r²SCAN gives KY(SeO4)2 (No. 12) an electric field gradient (EFG) Vzz at potassium nuclei of -1.47 ×10²¹ V/m², a η of the EFG at K of 0.24, a K NQCC (absolute value) of 2.15 MHz, a highest K NQR frequency of 1.08 MHz, an electric field gradient (EFG) Vzz at yttrium nuclei of -3.46 ×10²¹ V/m² and a η of the EFG at Y of 0.18.
r²SCAN gives Ag2InAl2 (No. 127) an electric field gradient (EFG) Vzz at aluminum nuclei of 1.39 ×10²¹ V/m², a η of the EFG at Al of 0.74, an Al NQCC (absolute value) of 4.94 MHz and a highest Al NQR frequency of 1.37 MHz.
r²SCAN predicts that La2Pt3AuZn4 (No. 115) has an electric field gradient (EFG) Vzz at lanthanum nuclei of 2.89 ×10²¹ V/m², a η of the EFG at La of 0.54, a La NQCC (absolute value) of 14.4 MHz and a highest La NQR frequency of 2.99 MHz.
r²SCAN predicts that Ba3Ag2Sn9 (No. 71) has an electric field gradient (EFG) Vzz at silver nuclei of 2.17 ×10²¹ V/m² and a η of the EFG at Ag of 0.44.
r²SCAN+rVV10 predicts that CsMgPdCl6 (No. 5) has an electric field gradient (EFG) Vzz at cesium nuclei of -8.56 ×10²¹ V/m², a η of the EFG at Cs of 0.16, a Cs NQCC (absolute value) of 0.710 MHz, a highest Cs NQR frequency of 0.152 MHz, an electric field gradient (EFG) Vzz at magnesium nuclei of 0.51 ×10²¹ V/m² and a η of the EFG at Mg of 0.78.
r²SCAN+rVV10 predicts that Bi2Te2S (No. 160) has an electric field gradient (EFG) Vzz at sulfur nuclei of -5.71 ×10²¹ V/m², a η of the EFG at S of 0.00, a S NQCC (absolute value) of 9.57 MHz and a highest S NQR frequency of 4.79 MHz.
r²SCAN+rVV10 predicts that LiTlMgBr4 (No. 11) has an electric field gradient (EFG) Vzz at magnesium nuclei of -1.26 ×10²¹ V/m², a η of the EFG at Mg of 0.31, a Mg NQCC (absolute value) of 6.05 MHz and a highest Mg NQR frequency of 1.78 MHz.
r²SCAN predicts that Cd2ZnO3 (Imm2) has an electric field gradient (EFG) Vzz at cadmium nuclei of -2.17 ×10²¹ V/m², a η of the EFG at Cd of 0.86, an electric field gradient (EFG) Vzz at zinc nuclei of 1.79 ×10²¹ V/m², a η of the EFG at Zn of 0.58, a Zn NQCC (absolute value) of 5.27 MHz and a highest Zn NQR frequency of 1.50 MHz.
r²SCAN predicts that CaPdGaGe2 (No. 119) has an electric field gradient (EFG) Vzz at germanium nuclei of -5.87 ×10²¹ V/m², a η of the EFG at Ge of 0.66, a Ge NQCC (absolute value) of 27.8 MHz and a highest Ge NQR frequency of 4.47 MHz.
r²SCAN+rVV10 gives C7H4BClF3KO (No. 14) an electric field gradient (EFG) Vzz at chlorine nuclei of 34.6 ×10²¹ V/m², a η of the EFG at Cl of 0.14, a Cl NQCC (absolute value) of 68.3 MHz and a highest Cl NQR frequency of 34.3 MHz.
r²SCAN gives MgPt3(SO4)6 (No. 146) an electric field gradient (EFG) Vzz at magnesium nuclei of -0.79 ×10²¹ V/m², a η of the EFG at Mg of 0.00, a Mg NQCC (absolute value) of 3.82 MHz and a highest Mg NQR frequency of 1.15 MHz.
r²SCAN+rVV10 gives NaAuThTe3 (No. 63) an electric field gradient (EFG) Vzz at sodium nuclei of 0.24 ×10²¹ V/m², a η of the EFG at Na of 0.99, a Na NQCC (absolute value) of 0.594 MHz, a highest Na NQR frequency of 0.342 MHz, an electric field gradient (EFG) Vzz at thorium nuclei of 8.87 ×10²¹ V/m² and a η of the EFG at Th of 0.28.
r²SCAN predicts that TcTeS (No. 216) has an electric field gradient (EFG) Vzz at technetium nuclei of -2.07 ×10²¹ V/m², a η of the EFG at Tc of 0.00, a Tc NQCC (absolute value) of 6.45 MHz, a highest Tc NQR frequency of 1.08 MHz, an electric field gradient (EFG) Vzz at tellurium nuclei of -7.52 ×10²¹ V/m² and a η of the EFG at Te of 0.00.
r²SCAN+U gives Sr2CoTiO6 (No. 225) an electric field gradient (EFG) Vzz at strontium nuclei of 0.46 ×10²¹ V/m², a η of the EFG at Sr of 0.01, a Sr NQCC (absolute value) of 3.40 MHz, a highest Sr NQR frequency of 0.566 MHz, an electric field gradient (EFG) Vzz at cobalt nuclei of 13.2 ×10²¹ V/m² and a η of the EFG at Co of 0.01.
r²SCAN predicts that alpha-AlF3 has an electric field gradient (EFG) Vzz at aluminum nuclei of -0.085 ×10²¹ V/m², a η of the EFG at Al of 0.00, an Al NQCC (absolute value) of 0.300 MHz, a highest Al NQR frequency of 0.090 MHz, an electric field gradient (EFG) Vzz at fluorine nuclei of 11.9 ×10²¹ V/m² and a η of the EFG at F of 0.12.
r²SCAN+rVV10 predicts that NaTl2SnBr5 (Cmc21) has an electric field gradient (EFG) Vzz at sodium nuclei of 0.27 ×10²¹ V/m², a η of the EFG at Na of 0.69, a Na NQCC (absolute value) of 0.667 MHz, a highest Na NQR frequency of 0.360 MHz, an electric field gradient (EFG) Vzz at tin nuclei of 5.29 ×10²¹ V/m² and a η of the EFG at Sn of 0.98.
r²SCAN predicts that TaRhIrPd (No. 47) has an electric field gradient (EFG) Vzz at tantalum nuclei of 4.59 ×10²¹ V/m², a η of the EFG at Ta of 0.77, a Ta NQCC (absolute value) of 352 MHz, a highest Ta NQR frequency of 70.6 MHz, an electric field gradient (EFG) Vzz at rhodium nuclei of -3.70 ×10²¹ V/m² and a η of the EFG at Rh of 0.79.
r²SCAN+rVV10 predicts that Bi2Sn5S8 (No. 164) has an electric field gradient (EFG) Vzz at bismuth nuclei of -0.42 ×10²¹ V/m², a η of the EFG at Bi of 0.00, a Bi NQCC (absolute value) of 4.28 MHz and a highest Bi NQR frequency of 0.713 MHz.
r²SCAN gives VFeCo4Ga2 (No. 166) an electric field gradient (EFG) Vzz at vanadium nuclei of 1.85 ×10²¹ V/m², a η of the EFG at V of 0.00, a V NQCC (absolute value) of 2.33 MHz, a highest V NQR frequency of 0.498 MHz, an electric field gradient (EFG) Vzz at iron nuclei of 0.82 ×10²¹ V/m² and a η of the EFG at Fe of 0.00.
r²SCAN gives Ca2Mn2C3 (No. 12) an electric field gradient (EFG) Vzz at calcium nuclei of 2.19 ×10²¹ V/m², a η of the EFG at Ca of 0.50, a Ca NQCC (absolute value) of 2.16 MHz, a highest Ca NQR frequency of 0.451 MHz, an electric field gradient (EFG) Vzz at manganese nuclei of 5.21 ×10²¹ V/m² and a η of the EFG at Mn of 0.70.
r²SCAN gives RbAcPtO3 (No. 12) an electric field gradient (EFG) Vzz at rubidium nuclei of -3.57 ×10²¹ V/m², a η of the EFG at Rb of 0.30, a Rb NQCC (absolute value) of 11.5 MHz, a highest Rb NQR frequency of 5.85 MHz, an electric field gradient (EFG) Vzz at actinium nuclei of -11.4 ×10²¹ V/m² and a η of the EFG at Ac of 0.89.
r²SCAN+rVV10 gives La4CoC (No. 10) an electric field gradient (EFG) Vzz at cobalt nuclei of 10.6 ×10²¹ V/m², a η of the EFG at Co of 0.21, a Co NQCC (absolute value) of 107 MHz, a highest Co NQR frequency of 22.9 MHz, an electric field gradient (EFG) Vzz at carbon nuclei of -1.33 ×10²¹ V/m² and a η of the EFG at C of 0.05.
r²SCAN gives SrMg3Rh (No. 221) an electric field gradient (EFG) Vzz at strontium nuclei of 0.00 ×10²¹ V/m², an electric field gradient (EFG) Vzz at magnesium nuclei of -3.22 ×10²¹ V/m², a η of the EFG at Mg of 0.00, a Mg NQCC (absolute value) of 15.5 MHz, a highest Mg NQR frequency of 4.65 MHz and an electric field gradient (EFG) Vzz at rhodium nuclei of 0.00 ×10²¹ V/m².
r²SCAN predicts that Y2Pd3ZnGe4 (No. 115) has an electric field gradient (EFG) Vzz at yttrium nuclei of 4.81 ×10²¹ V/m², a η of the EFG at Y of 0.02, an electric field gradient (EFG) Vzz at zinc nuclei of -1.39 ×10²¹ V/m², a η of the EFG at Zn of 0.00, a Zn NQCC (absolute value) of 4.11 MHz and a highest Zn NQR frequency of 1.23 MHz.
r²SCAN gives BaAuO2 (No. 194) an electric field gradient (EFG) Vzz at barium nuclei of 15.5 ×10²¹ V/m², a η of the EFG at Ba of 0.00, a Ba NQCC (absolute value) of 88.2 MHz, a highest Ba NQR frequency of 44.1 MHz, an electric field gradient (EFG) Vzz at oxygen nuclei of 4.60 ×10²¹ V/m² and a η of the EFG at O of 0.01.
r²SCAN predicts that MgNi3Zn2 (No. 123) has an electric field gradient (EFG) Vzz at magnesium nuclei of -0.55 ×10²¹ V/m², a η of the EFG at Mg of 0.00, a Mg NQCC (absolute value) of 2.66 MHz, a highest Mg NQR frequency of 0.797 MHz, an electric field gradient (EFG) Vzz at zinc nuclei of -0.93 ×10²¹ V/m² and a η of the EFG at Zn of 0.00.
r²SCAN gives ScPd2AgGa2 (No. 164) an electric field gradient (EFG) Vzz at scandium nuclei of -1.86 ×10²¹ V/m², a η of the EFG at Sc of 0.00, a Sc NQCC (absolute value) of 9.88 MHz, a highest Sc NQR frequency of 2.12 MHz, an electric field gradient (EFG) Vzz at palladium nuclei of 5.29 ×10²¹ V/m² and a η of the EFG at Pd of 0.00.
r²SCAN predicts that YIn4 (No. 74) has an electric field gradient (EFG) Vzz at yttrium nuclei of 1.83 ×10²¹ V/m² and a η of the EFG at Y of 0.60.
r²SCAN+rVV10 gives Ce2SeCl2F2 (No. 166) an electric field gradient (EFG) Vzz at fluorine nuclei of -4.86 ×10²¹ V/m² and a η of the EFG at F of 0.01.
r²SCAN predicts that Ca3Ag2 (No. 71) has an electric field gradient (EFG) Vzz at silver nuclei of 3.73 ×10²¹ V/m² and a η of the EFG at Ag of 0.53.
r²SCAN gives Y3MnAlS7 (No. 173) an electric field gradient (EFG) Vzz at aluminum nuclei of -0.28 ×10²¹ V/m², a η of the EFG at Al of 0.00, an Al NQCC (absolute value) of 0.994 MHz and a highest Al NQR frequency of 0.298 MHz.
r²SCAN predicts that Y2RuGa3 (No. 166) has an electric field gradient (EFG) Vzz at yttrium nuclei of 4.54 ×10²¹ V/m², a η of the EFG at Y of 0.00, an electric field gradient (EFG) Vzz at ruthenium nuclei of 5.17 ×10²¹ V/m², a η of the EFG at Ru of 0.00, a Ru NQCC (absolute value) of 57.5 MHz and a highest Ru NQR frequency of 17.3 MHz.